DFT results

Calculations on a (111)-oriented L12 Fe3Pd surface (8.6 Å film) with GGA-PBE yield a work function of 4.68 eV. Calculations on a two-dimensional (2D) nanosheet of Zr3S4Se2 with DFT-LDA yield an ionization potential (IP) of 6.10 eV.